{"formula": "RbBiSiS4", "sg": "P21/c", "xc": "HSE06", "calculated E_gap [eV]": 2.71}
{"formula": "SrCo2SbF8", "sg": "P-1", "xc": "HSE06", "calculated E_gap [eV]": 0.00}
{"formula": "Sr3Nd2UAs6 (strontium neodymium uranium arsenide)", "sg": "C2/m", "xc": "HSE06", "remark": "4f levels left out", "calculated E_gap [eV]": 1.16}
{"formula": "C6H34B20N2O2", "sg": "P-1", "xc": "HSE06", "calculated E_gap [eV]": 3.90}
{"formula": "LiCaPt2Si2 (lithium calcium platinum silicide)", "sg": "P-3m1", "xc": "r²SCAN", "calculated E_gap [eV]": 0.00}
{"formula": "Na2O2 (disodium peroxide)", "sg": "P-62m", "xc": "HSE06", "calculated E_gap [eV]": 3.95}
{"formula": "Ba2SbSe3", "sg": "Immm", "xc": "r2SCAN+rVV10", "calculated E_gap [eV]": 0.00}
{"formula": "Ni3ZnGa3 intermetallic", "sg": "Ia-3d", "xc": "r²SCAN", "calculated E_gap [eV]": 0.00}
{"formula": "Ba3Ag3Au intermetallic", "sg": "C2/m", "xc": "r²SCAN", "calculated E_gap [eV]": 0.00}
{"formula": "FeHPO4", "sg": "Pnma", "xc": "r2SCAN+U", "calculated E_gap [eV]": 3.51}
{"formula": "TlCuOsO5", "sg": "C2/c", "xc": "r2SCAN+U", "calculated E_gap [eV]": 0.00}
{"formula": "matlockite-type lead fluoride iodide", "xc": "HSE06", "calculated E_gap [eV]": 2.63}
{"formula": "Sr3Y2UN6 (strontium yttrium uranium nitride)", "sg": "C2/m", "xc": "HSE06", "calculated E_gap [eV]": 2.36}
{"formula": "CsK3Au4", "sg": "R-3m", "xc": "HSE06", "remark": "HSE06's gap comes out well under the semilocal one, so its electrons may have settled in another state", "calculated E_gap [eV]": 0.00}
{"formula": "K3USn2S6 (potassium uranium tin sulfide)", "sg": "C2/m", "xc": "HSE06", "calculated E_gap [eV]": 1.67}
{"formula": "Ba3Sn2O7", "sg": "I4/mmm", "xc": "GW (G₀W₀@r2SCAN)", "calculated E_gap [eV]": 3.97}